HSE06 run on β-Si3N4, Si-on-N antisite defect neighboring a N vacancy, 3-fold Si-coordinated N site (mean distance 1.73 Å) and 3-fold Si-coordinated N site (mean distance 1.74 Å), total magnetic moment 1 μB for q = +1 and 0 μB for q = 0, metastable configuration for q = 0 finished: mass-weighted structural difference ΔQ = (Σ m_i ΔR_i²)^½ between charge states +1 and 0 = 1.51 amu^½ Å, ΔR_max between charge states +1 and 0 = 0.19 Å
HISS run on tetragonal HfSiO4 (space group I41/amd), Si vacancy, total magnetic moment 1 μB for q = -3 and 0 μB for q = -4, metastable configuration at q = -3 (remark: one charge is never the lowest (negative U); an unsure charge correction) finished: mass-weighted structural difference ΔQ = (Σ m_i ΔR_i²)^½ between charge states -3 and -4 = 3.42 amu^½ Å, ΔR_max between charge states -3 and -4 = 0.18 Å
HISS run on diamond cubic Si (space group Fd-3m), Sn on Si's site next to interstitial H, net spin 1 μB at charge 0 and 0 μB at charge -1 (remark: one charge is never the lowest (negative U)) finished: mass-weighted structural difference ΔQ = (Σ m_i ΔR_i²)^½ between charge states 0 and -1 = 1.72 amu^½ Å, ΔR_max between charge states 0 and -1 = 0.13 Å
HSE06 run on interstitial H near the a-Al2O3/a-InGa3Zn2O8 interface, distance to interface 1 = 0.6 Å, in a-InGa3Zn2O8, CN(O) = 1 at q = +1, CN(Zn) = 1 at q = -1 (remark: one site in one model; one charge is only metastable; the glass itself may hold the carrier; this method missed its lab check; includes rebonding) finished: mass-weighted atomic displacement on charge capture or emission, ΔQ (+1/-1) = 8.2 amu^½ Å
HSE06 run on diamond-cubic Ge (space group Fd-3m), substitutional C neighboring interstitial H, total magnetic moment 1 μB for q = 0 and 0 μB for q = -1, metastable configuration at q = 0 (remark: it has rearranged away from the named sites) finished: mass-weighted structural difference ΔQ = (Σ m_i ΔR_i²)^½ between charge states 0 and -1 = 3.82 amu^½ Å, ΔR_max between charge states 0 and -1 = 0.35 Å
HISS run on monoclinic HfO2 (space group P21/c), substitutional Bi impurity at the Hf site, N↑ − N↓ equivalent to 0 μB at q = +1 and 1 μB at q = 0 (remark: one charge is never the lowest (negative U)) finished: mass-weighted structural difference ΔQ = (Σ m_i ΔR_i²)^½ between charge states +1 and 0 = 1.66 amu^½ Å, ΔR_max between charge states +1 and 0 = 0.15 Å
HSE06 run on monoclinic ZrO2 (space group P21/c), interstitial H, net spin 1 μB at charge 0 and 0 μB at charge -1, in a metastable form at charge 0 (remark: one charge is never the lowest (negative U)) finished: mass-weighted structural difference ΔQ = (Σ m_i ΔR_i²)^½ between charge states 0 and -1 = 2.88 amu^½ Å, ΔR_max between charge states 0 and -1 = 0.59 Å
r2SCAN run on zinc blende GaAs (space group F-43m), Ga vacancy, N↑ − N↓ equivalent to 1 μB at q = -2 and 0 μB at q = -3 finished: mass-weighted structural difference ΔQ = (Σ m_i ΔR_i²)^½ between charge states -2 and -3 = 2.37 amu^½ Å, ΔR_max between charge states -2 and -3 = 0.14 Å